Calculations on CsCu2NiBr8 (No. 12) with r2SCAN+U+rVV10 yield a net magnetic moment μ of 0.07 μ_B/atom.
Calculations on ScMnP (P-62m) with r2SCAN yield a net magnetic moment μ of 0.97 μ_B/atom.
Calculations on KMn3AlO8 (Cm) with r2SCAN+U yield a net magnetic moment μ of 0.00 μ_B/atom.
With r2SCAN+U, we obtain for Cu6IrO8Cl (No. 225) a net magnetic moment μ of 0.00 μ_B/atom.